First-principles data

## Cu2O (space group Pn-3m), (111) surface, 4.9 Å film
SevenNet-l3i5+D3(BJ) (machine-learned potential) results
surface energy: 1.16 J/m²

## In3GaP4 (space group P-43m)
PBE+D3 results
remark: doubtful: it includes the strain energy of another functional's geometry
ΔH_mix relative to InP (F-43m) and GaP (F-43m): 12.58 meV per atom

## ZrHfCl8 (space group P2)
PET-MAD-S 1.6+D3(BJ) (machine-learned potential) results
formation energy from the elements: -2.16 eV per atom

## ZnMgO2 (space group P-6m2), substitutional F on the O site (next to 3 Mg and 2 Zn), 1 in 16
PBE results
substitutional energy: 0.31 eV

## Sc2SeTe2, neutral Se-on-Te antisite defect (6-fold site) in a sheet, 35-atom cell, from the pure elements
PBE results
remark: doubtful: it includes the strain energy of another functional's geometry
defect formation energy: -0.74 eV

## tin (space group I4/mmm)
r2SCAN+rVV10 results
elastic stiffness coefficient c44: 20.63 GPa

## Ga3BP3Sb (space group P3m1), neutral P-on-Ga antisite (site 2 of 3), 32-atom cell, from the pure elements
PET-MAD-S 1.6 (machine-learned potential) results
defect formation energy: 2.66 eV

## Zn3MgS2Se2 (space group P3m1), (11-20) face, 10.0 Å film
MACE-MPA-0 (machine-learned potential) results
surface energy: 0.31 J/m²

## GaCuAsCl (space group Cc), (010) face, 7.9 Å film
PBE+D4 results
E_vac − E_CBM: 3.62 eV

## BiLaO2I2 (space group P4mm), 2D form, 1 layer
PBE+D3(BJ) results
remark: doubtful
E_vac − E_CBM: 4.70 eV

## GaTe, sheet
r2SCAN results
ionisation energy: 5.55 eV

## W3NbS8 (space group P-6m2)
GFN1-xTB (tight binding) results
electronic density of states near the Fermi level (within about 0.4 eV): 0.264 states/eV per atom

## Pb2SSe (space group P2/m), (110) face, 11.0 Å film
PBE0@PBE results
E_vac − E_CBM: 3.64 eV

## rock-salt silver chloride, (001) face, 16.3 Å film
PBE0@PBE results
ionisation energy: 6.88 eV
experiment: AgCl (Fm-3m): ionisation energy = 6 eV (photoemission threshold)

## NbScSi2 (space group Pmc21)
PBE results
electronic density of states near the Fermi level (within about 0.2 eV): 0.267 states/eV per atom

## Sb4S3Te3 (space group Cm), sheet, 1 layer
PET-MAD-S 1.6+D3(BJ) (machine-learned potential) results
cleavage energy E_cl: 0.31 J/m²

## ZrSi2O6 (space group C222)
PBE results
remark: doubtful
orientationally averaged effective hole mass (harmonic average): 1.892 m_e

## BaNb3O6 (space group R3m), Ta substituting for Nb, 1 in 9
vdW-DF-cx results
electronic density of states near the Fermi level (within about 0.4 eV): 0.391 states/eV per atom

## nickel(II) sulfide (space group P-3m1), neutral N interstitial, 36-atom cell, Ni-rich
SevenNet-l3i5 (machine-learned potential) results
defect formation energy: 1.62 eV

## ScGaO3 (space group Cm)
WC results
remark: doubtful: it includes the strain energy of another functional's geometry
formation energy from the elements: -2.83 eV per atom

## thorium titanate (space group C2/c), substitutional Mn on the Ti site, 1 in 8
PBEsol results
substitutional energy: 4.19 eV

## WMo (space group P4/mmm), (110) surface, 9.0 Å film
PBE results
work function Φ: 4.76 eV

## CuAl2, (110)-oriented film, about 12 Å thick, with Sn for the outermost Al
PBE results
electronic density of states near the Fermi level (within about 0.2 eV): 0.315 states/eV per atom

## Ta, (001) film, about 10 Å thick, with Au for the outermost Ta
PBEsol results
electronic density of states near the Fermi level (within about 0.2 eV): 0.938 states/eV per atom